Calculated properties

At the PBEsol against the same mixture level, CsGeF3 [R3m, no. 160] (compare: mixture) shows an energy in PBEsol above the mixture of its competing phases of 75 meV per atom.

At the PBEsol against the same mixture level, Cs2Ce(PO4)2 [P-3m1, no. 164] (compare: mixture) shows an energy in PBEsol above the mixture of its competing phases of -28 meV per atom.

At the PBEsol against the same mixture level, half-Heusler ScPtSb [F-43m, no. 216] (compare: mixture) shows an energy in PBEsol above the mixture of its competing phases of -235 meV per atom.

At the PBEsol against the same mixture level, NaFePd2O6 [C2/m] (compare: mixture) shows an energy in PBEsol above the mixture of its competing phases of 13 meV per atom.

According to PBEsol against the same mixture, VCo5Pt2 [Amm2, no. 38] (compare: mixture) has an energy in PBEsol above the mixture of its competing phases of 19 meV per atom.

At the PBEsol against the same mixture level, Bi3ThO4F5 [P21/m, no. 11] (compare: mixture) shows an energy in PBEsol above the mixture of its competing phases of 27 meV per atom.

According to PBEsol against the same mixture, Sc2Hf5O13 [P1] (compare: mixture) has an energy in PBEsol above the mixture of its competing phases of 28 meV per atom.

At the PBEsol against the same mixture level, YAcPdSe2S [Cmcm] (compare: mixture) shows an energy in PBEsol above the mixture of its competing phases of -49 meV per atom.